Calculated properties

Compound & Space group & Functional & Result \\
\hline
orthorhombic MnAl2Ge & Cmcm & r2SCAN meta-GGA & stiffness matrix element C11 209 GPa; stiffness matrix element C12 86.3 GPa; stiffness matrix element C13 30.2 GPa; stiffness matrix element C22 190 GPa; stiffness matrix element C23 19.5 GPa; stiffness matrix element C33 234 GPa \\
monoclinic Nb5In2 & C2/m & r2SCAN meta-GGA & stiffness matrix element C46 4.0 GPa \\
monoclinic SrIn2F8 & C2/m & r2SCAN meta-GGA & stiffness matrix element C11 210 GPa; stiffness matrix element C12 67.4 GPa; stiffness matrix element C13 61.0 GPa; stiffness matrix element C22 200 GPa; stiffness matrix element C23 71.7 GPa; stiffness matrix element C33 167 GPa \\
monoclinic Sc6C2NS3 & C2/m & r2SCAN meta-GGA & stiffness matrix element C46 9.6 GPa \\
monoclinic FeTi(PO4)2 & P21/m & r²SCAN+U & stiffness matrix element C44 46.6 GPa; stiffness matrix element C55 41.5 GPa; stiffness matrix element C66 35.9 GPa; stiffness matrix element C15 1.0 GPa; stiffness matrix element C25 7.6 GPa; stiffness matrix element C35 -17.5 GPa \\
monoclinic La3IrC4 & C2/m & r2SCAN meta-GGA & stiffness matrix element C46 10.6 GPa \\
monoclinic LaYCo2Ge2C & Cm & r2SCAN meta-GGA & stiffness matrix element C46 8.7 GPa \\
rhombohedral NiIn2SnO6 & R3 & r²SCAN+U & stiffness matrix element C15 -1.4 GPa \\